Q: What does DD-r2SCAN give for rhodium at an interstitial site in beta-silicon nitride (N↑ − N↓ equivalent to 0 μB at q = -1 and 1 μB at q = -2) (remark: one charge is never the lowest (negative U); such values missed their lab check)?
A: The vertical defect-to-conduction-band transition energy, initial charge -2 is 1.76 eV and the photon energy of vertical emission on hole capture at charge -2, if radiative is 5.19 eV.

Task: estimate the HSE06 result for Te on O's site in monoclinic HfO2 [P21/c] (on the O site with 4 Hf neighbours at a mean 2.20 Å, net spin 0 μB at charge +6 and 1 μB at charge +5) (remark: it has rearranged away from the named sites; one charge is never the lowest (negative U); an unsure charge correction; the host also self-traps holes; such energies were too low in their lab check).
Answer: vertical absorption energy for exciting a valence band electron to the defect at charge +6 3.48 eV

Q: What does r2SCAN give for tungsten at an interstitial site in wurtzite gallium(III) nitride (total magnetization (μB): 2 for q = +2, 1 for q = +1, metastable minimum for q = +2) (remark: such energies were too low in their lab check)?
A: The vertical defect-to-conduction-band transition energy, initial charge +1 is 1.84 eV, the photon energy of vertical emission on hole capture at charge +1, if radiative is 0.53 eV and the vertical absorption energy for exciting a valence band electron to the defect at charge +2 is 2.36 eV.

Q: What does DD-r2SCAN give for iridium at an interstitial site in α-quartz silicon dioxide [P3_221] (total magnetization (μB): 0 for q = -1, 1 for q = -2, metastable minimum for q = -2) (remark: such values missed their lab check)?
A: The vertical defect-to-conduction-band transition energy, initial charge -2 is 2.67 eV and the photon energy of vertical emission on hole capture at charge -2, if radiative is 7.91 eV.

Task: estimate the HSE06 result for Re on Zr's site in monoclinic ZrO2 [P21/c] (net spin 1 μB at charge -4 and 0 μB at charge -5) (remark: one charge is never the lowest (negative U); such energies were too low in their lab check).
Answer: vertical defect-to-conduction-band transition energy, initial charge -5 1.23 eV

Q: What does r2SCAN give for Mg on Zn's site next to a vacancy of O in InGaZnO4 [P2/m] (with its cations ordered, on the O site with 3 In + 1 Zn neighbours at a mean 2.12 Å, net spin 1 μB at charge +1 and 0 μB at charge 0, in a metastable form at charge 0) (remark: one charge is never the lowest (negative U); the pair isn't bound at some charges; such energies were too low in their lab check)?
A: The vertical defect-to-conduction-band transition energy, initial charge 0 is 1.04 eV and the photon energy of vertical emission on hole capture at charge 0, if radiative is 0.75 eV.

Task: estimate the HSE06 result for an oxygen vacancy defect in monoclinic gallium(III) oxide (O site with Ga coordination number 3 and average bond distance 1.91 Å, supercell moment 0 μB for charge +2, 1 μB for charge +1, metastable atomic arrangement for charge +2) (remark: one charge is never the lowest (negative U); such energies were too low in their lab check).
Answer: vertical defect-to-conduction-band transition energy, initial charge +1 2.90 eV